[rev-vdW-DF2] splitting of CHCCHCHCHC* into co-products CCHCHCHC* and CH* on the (111) face of platinum: C···C distance in the TS, breaking bond = 1.91 Å, magnitude of the imaginary vibrational wavenumber at the saddle point, slab kept rigid = 490 cm^-1, total net Bader charge of the adsorbed species in the TS geometry = -0.37 e, ΔZPE‡ (forward) = -0.09 eV
[r²SCAN] alpha-Al2O3 (#167), manganese replacing aluminum, M_tot = 4 μ_B at q = 0, M_tot = 5 μ_B at q = -1 (remark: such energies were too low in their lab check): vertical emission energy for recombination of a conduction band electron with the defect in charge state 0 = 2.15 eV, vertical electron photoionization energy of the defect in charge state -1 = 5.21 eV, vertical transition energy for radiative hole capture, initial charge state -1 = 1.94 eV, vertical valence-band-to-defect transition energy, initial charge 0 = 5.00 eV
[r2SCAN+rVV10] bilayer of ZrSSe (S-Zr-Se from the bottom) with its upper layer shifted 5/12 of the cell's long diagonal from AbC CbA stacking, sites lettered from the bottom, anions in capitals, AbC AcB is at 1/3 (remark: not checked against measurements): energy measured from that of the AbC AcB stacking sequence = 6.67 meV per unit cell, interlayer distance between facing atomic planes = 3.170 Å, dipole potential step (upper vacuum relative to lower vacuum) = -102.4 mV
[LAK on r2SCAN geometries] amorphous Ga-Zn-O with Ga:Zn = 1:5, Zn atom (bonded to 4 O; to 5 O without the defect; 2.36 Å from the defect) at an O vacancy (charge 0; the missing O was bonded to 4 Zn; nearest metals Zn at 1.5 Å, Zn at 1.7 Å, Zn at 2.4 Å, Zn at 2.9 Å and Zn at 3.0 Å) (remark: such values missed their lab check; a learned potential made the glass; includes a lasting rearrangement of the glass): C_Q (e²qQ/h) of ⁶⁷Zn = -23.2 MHz